Simulation summary

Q: What does diffusion Monte Carlo on cohesion (with LDA's fixed nodes) give for Li4SeO5 (I4/m, #87)?
A: The cohesive energy by diffusion Monte Carlo is 3.94 eV per atom.

Q: What does DFT (r2SCAN) give for Pd7H5 (Immm)?
A: The calculated band gap is 0.00 eV.

Task: estimate the DFT (r2SCAN) result for ScMg3N3 (R-3, #148).
Answer: calculated least direct gap 2.65 eV

Q: What does DFT (r2SCAN) give for wurtzite BeTe(21-30) (P6_3mc, #186)?
A: The surface energy is 0.41 J/m2.

Task: estimate the DFT (r2SCAN) result for NO22Zr6S5F15 (P1, #1).
Answer: volume 17.0 Å³/atom

Task: estimate the DFT (PBEsol) result for BeFe2 (Cmcm, #63).
Answer: formation energy -0.07 eV/atom

Task: estimate the r2SCAN+U result for Fe22Ni7O40 (P2, #3).
Answer: formation energy -1.61 eV/atom

Task: estimate the r2SCAN+DMFT at 600 K with a fixed double counting result for Fe8Mn (I4/mmm, #139).
Answer: magnetic ions' share of the states at the poorer edge of the gap by DMFT, taken as 0 if there is no gap or a wide band sets it 0.00 % and mean lasting moment of the Mn atoms by DMFT 2.38 μB

Task: estimate the DFT (r2SCAN) result for Cr2Si (Immm, #71).
Answer: calculated band gap 0.00 eV

Task: estimate the GIPAW in r2SCAN-L, on the structure from r2SCAN result for MgSiO3 (P6_3/mmc, #194) (element: Si).
Answer: mean shift of ²⁹Si -108 ppm and largest span of ²⁹Si's shielding 141 ppm

Q: What does DFT (r2SCAN) give for FeY2C (C2/m, #12) (remark: the magnetic order is undecided)?
A: The magnetic moment is 0.50 μB/atom.

Task: estimate the r2SCAN+U result for Fe2CuO4 (P4_122, #91).
Answer: formation energy -1.42 eV/atom
In the lab, Fe2CuO4 (phase not stated) shows a formation enthalpy of -230.69 kcal/mol (single crystal, 298 K).

Q: What does r2SCAN+U+rVV10 give for V2MoO7 (P-1) (remark: the magnetic order is undecided)?
A: The magnetic moment is 0.20 μB/atom.

Q: What does r2SCAN+U give for VMnO4 (Imma, #74)?
A: The volume is 10.6 Å³/atom.

Q: What does DFT (r2SCAN) give for AlZn5Ni6 (P2/m, #10)?
A: The shear modulus is 73 GPa and the Young's modulus is 193 GPa.

Task: estimate the r2SCAN+U result for Fe2LiRbO4 (I4/mmm, #139).
Answer: magnetic moment 0.00 μB/atom